Calculated properties

| formula | symmetry | case | theory | remark | result |
|---|---|---|---|---|---|
| rhombohedral Sc₄AlN₅ | R3̄m, no. 166 | Si substituting for N (site 1 of 3), 6.67% Si doping | r²SCAN | doubtful: the cells may differ in a second way, such as a distortion that only some of them made, so their differences needn't come from the stated change | ⟨d⟩ from the doped site to its 6 NNs 2.526 Å |
| orthorhombic Ru₂Nb₃Ta | Amm2, no. 38 | - | HSE06 | doubtful: the average over energy may be far from the value at the Fermi level itself, and can even change the other way | D(E) averaged from about 0.4 eV below to about 0.4 eV above EF 0.598 states/eV per atom |
| SnSi5C6 | P-4m2 | neutral Sn vacancy, 48-atom cell, from the pure elements | PET-OMat-S (machine-learned potential) | - | formation energy E_f 4.1 eV |
| hexagonal Al₃Pt₂La | P6/mmm, no. 191 | neutral Pt-on-Al antisite defect, 36-atom cell, chemical potentials of the pure elements | MACE-MPA-0 (machine-learned potential) | - | formation energy E_f -0.5 eV |
| Au6Ag5Ge | Immm | - | r2SCAN+SOC | - | D(E) averaged from about 0.4 eV below to about 0.4 eV above EF 0.293 states/eV per atom |
| monoclinic Pb₇S₃Se₃Te | Cm, no. 8 | neutral Te-on-Pb antisite defect (site 3 of 7), supercell size: 42 atoms | HSE06 | - | theoretical largest gap near EF 0.657 eV; theoretical E_LUMO − E_HOMO 0.657 eV |
| tetragonal AlWTi₂(110) surface | P4/mmm, no. 123 | thickness t = 4.6 Å | LDA | - | D(E) averaged from about 0.2 eV below to about 0.2 eV above EF 1.271 states/eV per atom |
| monoclinic WMo₃Se₆S₂ | Cm, no. 8 | - | r2SCAN+D3(BJ) | - | mixing energy relative to Mo₃WS₈ and Mo₃WSe₈ in the Imm2 structure 1.601 meV atom⁻¹ |